Calculated properties

## rutile WO2 in P42/mnm, (101) surface, 9.4 Å film
r2SCAN results
density of states within about 0.2 eV of the Fermi level: 0.153 states/eV per atom

## SnAg3Mg4 in R-3m, #166
LDA results
density of states within about 0.2 eV of the Fermi level: 0.285 states/eV per atom

## Co2Mo2W in I4mm, #107, (110) surface plane, 8.8 Å thin film
mBEEF results
density of states within about 0.2 eV of the Fermi level: 0.742 states/eV per atom
spin polarisation near the Fermi level: -14.70 %
largest spin moment on one atom: 1.142 μB

## AlCu2Ni in I4/mmm, #139, (100) surface plane, 3.5 Å thin film
PBEsol results
density of states within about 0.2 eV of the Fermi level: 0.642 states/eV per atom

## TiW6 in R-3, (11-20) surface, 17.6 Å film
PBEsol results
density of states within about 0.2 eV of the Fermi level: 0.648 states/eV per atom

## GaCo4Sc5 in P4/mmm, #123, (101) surface plane, 9.2 Å thin film
r2SCAN results
density of states within about 0.2 eV of the Fermi level: 0.514 states/eV per atom
largest spin moment on one atom: 1.386 μB

## Fe2La2P2N in C2/m, #12
r²SCAN+rVV10 results
density of states within about 0.2 eV of the Fermi level: 0.684 states/eV per atom

## perovskite NiGdO3 in Pnma, #62, (100) surface plane, 10.9 Å thin film
r2SCAN results
density of states within about 0.2 eV of the Fermi level: 0.124 states/eV per atom
spin polarisation near the Fermi level: 99.00 %
largest spin moment on one atom: 6.929 μB

## FeVTi2 in P4/mmm, #123, (110) surface plane, 4.1 Å thin film
HSE06 results
density of states within about 0.2 eV of the Fermi level: 0.804 states/eV per atom

## ScSi in Pnma, #62, (001) surface plane, 7.9 Å thin film
PBEsol results
density of states within about 0.2 eV of the Fermi level: 0.881 states/eV per atom

## Nb3Au in P4/mmm, (110) surface, 9.5 Å film
v2-sregTM results
remark: doubtful
density of states within about 0.2 eV of the Fermi level: 1.036 states/eV per atom

## CuRbF3, (100)-cut slab, approximately 12 Å thick
PBEsol results
density of states within about 0.2 eV of the Fermi level: 0.250 states/eV per atom